With r2SCAN+SOC, we obtain for Ba$_{3}$Mg$_{3}$Pd$_{3}$ZnCd$_{2}$ in Cm, #8 (remark: doubtful: it includes the strain energy of another functional's geometry) a heat of formation of -0.44 eV atom⁻¹. Calculations on AgInSeTe in I2$_{1}$2$_{1}$2$_{1}$, #24 with GGA-PBEsol yield a heat of formation of -0.28 eV atom⁻¹. With r²SCAN, we obtain for BaPdO$_{3}$ in R$\bar{3}$, #148 a heat of formation of -1.48 eV atom⁻¹. With r²SCAN, we obtain for Zn2GeSiSb2As2 in C2 a heat of formation of -0.11 eV atom⁻¹.